Calculated properties

Compound & Symmetry & Functional & Remark & Mixing enthalpy with respect to Pa-3 ZnO2 and Pa-3 CdO2 [meV/atom] \\
\hline
ordered Zn0.75Cd0.25O2 & R-3 & r2SCAN & doubtful: it includes the strain energy of another functional's geometry & 18.62 \\